First-principles data

- rutile VO2(100) surface, t_film = 9.2 Å: DFT (PBEsol) density of states N(E) averaged over approximately EF ± 0.2 eV 0.407 states/eV per atom, spin polarization near EF 97.35 %, maximum atom-resolved spin moment 1.335 Bohr magnetons
- alpha-Sn (space group Fd-3m), (111) surface, 3.8 Å film, hydrogen-capped: DFT (PBEsol) calculated min. direct gap 0.636 eV; vs measured: bulk Sn (α (gray tin), Fd-3m): band gap = 0.0 eV (zero-gap)
- In5AlAs6 (space group P1), Sn substituting for In (site 2 of 5), 1 in 10: DFT (r2SCAN) (remark: doubtful) substitution energy 1.14 eV
- Cr2Hf(10-10) surface (space group P6_3/mmc, #194), t_film = 8.6 Å: DFT (r2SCAN) nearest-neighbor distance averaged over all atoms 2.488 Å, z_max − z_min of the slab's atomic positions 7.225 Å, smallest interatomic separation 2.208 Å
- ordered Cs0.5K0.5CdCl3 (space group Fm-3m, #225): DFT (PBEsol) (remark: doubtful) hole effective mass (harmonic mean over directions) 0.547 m_0
- Hf3VSe8, sheet: DFT (PBE) (remark: doubtful) work function Φ 5.28 eV
- Ga3In3PAs5 (space group P3m1, #156), neutral Ga(In) defect (site 1 of 3), simulation box of 36 atoms: DFT (PBE) average outward displacement of the defect's nearest neighbors -0.137 Å, maximum atomic displacement in the host lattice 0.145 Å
- alpha-Ge3N4, neutral Va(N) defect (site 3 of 4), simulation box of 28 atoms: DFT (PBEsol) (remark: doubtful) calculated largest eigenvalue gap in the neighborhood of the Fermi level 0.592 eV
- MoIn (space group Pm-3m, #221): DFT (PBE) cell volume per atom 18.2 Å³/atom
- ZrSeTe (space group P3m1), sheet, 3 layers: DFT (r2SCAN) (remark: doubtful) work function Φ 4.97 eV
- CoRh (space group P6_3/mmc, #194): MACE-MPA-0 (machine-learned potential) polycrystalline shear modulus in the Voigt-Reuss-Hill approximation 122.2 GPa, VRH-averaged elastic modulus E 310.6 GPa, elastic stiffness constant C11 411.4 GPa, elastic stiffness constant C12 155.1 GPa, elastic stiffness constant C13 123.8 GPa, elastic stiffness constant C33 405.1 GPa
- AgCo, (11-20)-oriented slab, film thickness ~8 Å, {110}-oriented with respect to the parent cubic axes, Rh in place of the outermost Ag: DFT (PBE) density of states N(E) averaged over approximately EF ± 0.2 eV 1.260 states/eV per atom, spin polarization near EF -75.05 %, maximum atom-resolved spin moment 2.003 Bohr magnetons
- ordered NaBr0.5Cl0.5 (space group P4/mmm, #123): SevenNet-l3i5 (machine-learned potential) cell volume per atom 25.4 Å³/atom
- SnSi5 (space group Cm): HSE06@PBE calculated largest eigenvalue gap in the neighborhood of the Fermi level 0.847 eV, calculated ε(lowest unoccupied) − ε(highest occupied) 0.847 eV
- C (space group Fd-3m, #227), neutral H(i) defect, simulation box of 32 atoms: PBE0 (remark: doubtful) calculated largest eigenvalue gap in the neighborhood of the Fermi level 2.295 eV; vs measured: undoped C (diamond, Fd-3m): band gap = 5.5 eV (298 K)
- Ru2B3(10-10) surface (space group P6_3/mmc, #194), t_film = 10.0 Å: DFT (PBEsol) specific surface energy 2.86 J/m2